First-principles data

| Formula | Case | Functional | Remark | Result |
|---|---|---|---|---|
| bare RuAl(110) | ordered monolayer of the carboxylic acid C13H23F3O2 (R-COOH → RCOO* + ½ H2, R = 12,12,12-trifluorododecyl), 3.99 molecules per nm², 1 per cell | BEEF-vdW on rev-vdW-DF2 geometries | this kind of calculation missed its lab check; r2SCAN+rVV10's magnetism here may be an artefact; such changes were mostly too negative | ΔΦ 0.26 eV |
| H abstraction from adsorbed AlH2(N(CH3)3), giving AlH(N(CH3)3)* + H*, on Pt(111) | - | r²SCAN+rVV10//rev-vdW-DF2 | the same calculation in rev-vdW-DF2 missed its lab check; a pose with a barely broken bond is lower; the path may rise further; only an estimate, as no saddle converged | energy barrier for the surface reaction from the adsorbed initial state 0.14 eV |